Calculations on Ta at the Y position (11-fold site) in Y6NiSb2 (#189) (on 1 of 18 sublattice sites) with HSE03 yield a DOS near EF (about ±0.4 eV) of 0.660 states/eV per atom, a spin polarisation of the electronic states near the Fermi level of 9.18 % and a largest atomic spin magnetic moment of 0.624 μB. Calculations on neutral antisite Cu on the Sc sublattice in CaSc2Cu9 (#12) (36-atom host supercell) with LDA (remark: doubtful: the k-mesh, or the interpolation on it, may be too coarse) yield a DOS near EF (about ±0.4 eV) of 0.568 states/eV per atom.